DFT results

amorphous mixed oxide of indium, gallium and zinc in the atomic proportions 1:3:2, Ga atom (neighbours O at 1.84, 1.86 and 1.91 Å; H at 1.60 Å; nearest metal Ga at 2.84 Å; 1.6 Å from the defect) at an O vacancy holding one H (charge +1; as H on metal; the missing O was bonded to 1 In and 3 Ga; nearest metals Ga at 1.6 Å, Ga at 2.3 Å, In at 2.4 Å, Ga at 2.5 Å and Ga at 3.1 Å); LAK on r2SCAN geometries (remark: such values missed their lab check; a learned potential made the glass); gallium-71 quadrupolar coupling C_Q 17.9 MHz; quadrupolar asymmetry 0.58
amorphous InGaZnO4, Ga atom (bonded to 4 O at 1.81 to 1.92 Å), defect-free, quenched sample 2; r²SCAN (remark: such values missed their lab check; a learned potential made the glass); gallium-71 quadrupolar coupling C_Q -16.4 MHz; quadrupolar asymmetry 0.78
amorphous In-Ga mixed oxide with a molar In-to-Ga ratio of 1:5, Ga atom (bonded to 4 O; to 5 O without the defect; 2.20 Å from the defect) at an O vacancy (charge +2; the missing O was bonded to 1 In and 3 Ga; nearest metals In at 2.0 Å, Ga at 2.2 Å, Ga at 2.4 Å, Ga at 2.8 Å and Ga at 3.3 Å); HSE06 on r2SCAN geometries (remark: such values missed their lab check; a learned potential made the glass; includes a lasting rearrangement of the glass); gallium-71 quadrupolar coupling C_Q 18.6 MHz
amorphous In-Ga mixed oxide with a molar In-to-Ga ratio of 1:2, Ga atom (bonded to 4 O at 1.84 to 1.87 Å), melt-quench model no. 1, without defects; HSE06 on r2SCAN geometries (remark: such values missed their lab check; a learned potential made the glass); gallium-71 quadrupolar coupling C_Q -20.0 MHz
amorphous In-Ga mixed oxide with a molar In-to-Ga ratio of 3:1, Ga atom (bonded to 4 O; 3.76 Å from the defect) at an O vacancy (charge 0; the missing O was bonded to 3 In; nearest metals In at 1.8 Å, In at 2.2 Å, In at 2.3 Å, In at 2.8 Å and Ga at 3.8 Å); r²SCAN (remark: such values missed their lab check; a learned potential made the glass); gallium-71 quadrupolar coupling C_Q 20.0 MHz; quadrupolar asymmetry 0.20
amorphous Ga2O3, Ga atom (neighbours O at 1.89, 1.89, 1.98 and 2.09 Å; H at 1.60 Å; nearest metal Ga at 2.85 Å; 1.6 Å from the defect) at an O vacancy holding one H (charge -1; as H on metal; the missing O was bonded to 3 Ga; nearest metals Ga at 1.7 Å, Ga at 1.8 Å, Ga at 2.5 Å, Ga at 3.0 Å and Ga at 3.7 Å); r²SCAN (remark: such values missed their lab check; a learned potential made the glass; metals trap two of the electrons, and in HSE06 such forms are almost never as stable as charge +1); gallium-71 quadrupolar coupling C_Q -16.0 MHz; quadrupolar asymmetry 0.69
amorphous Ga-Zn mixed oxide with a molar Ga-to-Zn ratio of 2:1, Ga atom (with a share of the trapped electrons; neighbours O at 1.85, 1.88 and 1.93 Å; nearest metal Ga at 2.64 Å; 1.61 Å from the defect) at an O vacancy (charge 0; the missing O was bonded to 3 Ga; nearest metals Ga at 1.4 Å, Ga at 1.6 Å, Ga at 2.3 Å, Zn at 3.2 Å and Ga at 3.3 Å); HSE06 on r2SCAN geometries (remark: such values missed their lab check; a learned potential made the glass); gallium-71 quadrupolar coupling C_Q -19.7 MHz; quadrupolar asymmetry 0.41
amorphous In-Ga oxide (In:Ga = 2:1), Ga atom (bonded to 4 O; 2.57 Å from the defect) at an O vacancy (charge 0; the missing O was bonded to 2 In and 1 Ga; nearest metals In at 1.7 Å, In at 1.7 Å, Ga at 2.6 Å, Ga at 3.1 Å and Ga at 3.3 Å); HSE06 on r2SCAN geometries (remark: such values missed their lab check; a learned potential made the glass; it may ionize in a larger cell); gallium-71 quadrupolar coupling C_Q -17.3 MHz
amorphous In-Ga mixed oxide with a molar In-to-Ga ratio of 1:1, Ga atom (bonded to 4 O; 3.10 Å from the defect) at an O vacancy holding one H (charge +1; as H on metal; the missing O was bonded to 2 In and 1 Ga; nearest metals Ga at 1.7 Å, In at 2.1 Å, In at 2.8 Å, Ga at 3.1 Å and Ga at 3.2 Å); r²SCAN (remark: such values missed their lab check; a learned potential made the glass); gallium-71 quadrupolar coupling C_Q 16.2 MHz; quadrupolar asymmetry 0.51
amorphous mixed oxide of indium, gallium and zinc in the atomic proportions 2:2:1, Ga atom (bonded to 4 O; 3.80 Å from the defect) at interstitial H (charge +1; as a hydroxyl; nearest metals Zn at 2.4 Å, Zn at 2.6 Å, In at 2.7 Å, In at 2.7 Å and In at 2.8 Å); r²SCAN (remark: such values missed their lab check; a learned potential made the glass; the sign means little, as η is near 1); gallium-71 quadrupolar coupling C_Q 10.0 MHz; quadrupolar asymmetry 0.99
amorphous In-Ga-Zn oxide (In:Ga:Zn = 4:2:3), Ga atom (bonded to 4 O; 3.26 Å from the defect) at interstitial H (charge -1; as a hydroxyl; nearest metals Zn at 2.4 Å, Ga at 2.5 Å, Zn at 3.0 Å, In at 3.2 Å and Ga at 3.3 Å); HSE06 on r2SCAN geometries (remark: such values missed their lab check; a learned potential made the glass; it may ionize in a larger cell; metals trap two of the electrons, and in HSE06 such forms are almost never as stable as charge +1; includes a lasting rearrangement of the glass); gallium-71 quadrupolar coupling C_Q 18.5 MHz
amorphous mixed oxide of indium, gallium and zinc in the atomic proportions 1:4:1, Ga atom (bonded to 3 O and 1 H; to 4 O without the defect; 1.66 Å from the defect) at an O vacancy holding one H (charge +1; as H on metal; the missing O was bonded to 1 In and 2 Ga; nearest metals Ga at 1.7 Å, Ga at 1.9 Å, In at 2.2 Å, Ga at 3.4 Å and In at 3.4 Å); HSE06 on r2SCAN geometries (remark: such values missed their lab check; a learned potential made the glass); gallium-71 quadrupolar coupling C_Q -28.1 MHz